Simulation summary

Within r2SCAN+rVV10, the ligand transfer F* + SiCl2(CH3)2 → Cl* + SiFCl(CH3)2, which hands Cl to a top Pb atom (originally bonded to 7 F) on (111) surface of β-PbF2 (1.35 nm² surface cell) is found to have a chlorine-lead distance in the transition-state geometry, for the bond that forms of 3.86 angstrom, a silicon-fluorine distance in the transition-state geometry, for the bond that forms of 2.15 angstrom, a Si-Cl separation at the saddle point (bond broken in the reaction) of 2.12 angstrom and a lower bound on ν‡, the imaginary frequency at the saddle point of 132 cm-1.